First-principles data

According to r2SCAN+rVV10, monoclinic Zn2Sn2SbP3 (space group #5) (T = 300 K) has a frequency below which heat is carried (50%) of 46 cm-1 and a frequency below which heat is carried (90%) of 86 cm-1.

At the r2SCAN level, cubic Laves phase SrIr2 shows a formation energy of -0.33 eV/atom.

At the HSE06 level, orthorhombic La2SnO5 (space group #55) shows an electronic permittivity of 4.48, a refractive index of 2.12, a birefringence of 0.124, a reflectance below the gap of 0.128 and an electronic polarisability of 14.0 Å³ per formula unit.

At the HSE06 with spin–orbit coupling level, electrons in Ag3TaTe4 (space group P-43m) shows a highest power factor over relaxation time (300 K) of 13 ×10¹⁰ W/(m K² s), a highest power factor over relaxation time (600 K) of 23 ×10¹⁰ W/(m K² s) and a highest power factor over relaxation time (900 K) of 28 ×10¹⁰ W/(m K² s).

At the r2SCAN level, hexagonal Ba3ZnTiWO9 (space group #186) (T = 300 K) shows a frequency below which heat is carried in 100 nm grains (50%) of 60 cm-1 and a frequency below which heat is carried in 100 nm grains (90%) of 245 cm-1.

According to r2SCAN+rVV10, triclinic ZnGa2TeSe3 (space group #1) (T = 600 K) has a lattice thermal conductivity (a) of 3.3 W/(m K), a lattice thermal conductivity (b) of 3.2 W/(m K) and a lattice thermal conductivity (c) of 4.0 W/(m K).

At the r2SCAN level, orthorhombic La2SnO2S3 (space group #62) shows a mean phonon frequency (La) of 130 cm-1, a mean phonon frequency (Sn) of 146 cm-1, a mean phonon frequency (O) of 356 cm-1 and a mean phonon frequency (S) of 222 cm-1.

At the r2SCAN level, CuAl2-type FeGe2 (T = 600 K) shows a cubic forces at classical thermal displacements percent of harmonic of 26, a four phonon percent of heat carrying phonons scattering of 14 and a tunnelling percent of conductivity of 5.

At the r2SCAN with spin–orbit coupling level, n-type conduction in monoclinic C4H6N11NaO2 (space group #15) shows a Seebeck coefficient at 900 K (doping 1e+18 per cm³) of -777 μV/K, a Seebeck coefficient at 900 K (doping 1e+19 per cm³) of -579 μV/K, a Seebeck coefficient at 900 K (doping 1e+20 per cm³) of -380 μV/K and a Seebeck coefficient at 900 K (doping 1e+21 per cm³) of -178 μV/K.

At the r2SCAN level, tetragonal ZnInGaTe4 (space group #82) shows a powder d of 86.0 pm/V, a largest d with pump and harmonic polarised alike of 118 pm/V and a Miller ratio of 0.167 pm/V.

At the r2SCAN level, tetragonal MgZr4Rh (space group #123) shows a resistivity at 300 K (a) of 36 μΩ cm and a resistivity at 300 K (c) of 92 μΩ cm.

At the r2SCAN level, GdS2 (space group P21/c) (remark: without LO-TO splitting) shows a highest zone-center phonon of 401 cm-1.